Calculated properties

compound	system	theory	remark	E_mix (reference: ZrSnSe4 and ZrPtSe4 sheets of the same type) [meV atom⁻¹]
Zr2SnPtSe8	freestanding sheet	GGA-PBE	doubtful: it includes the strain energy of another functional's geometry	-1.249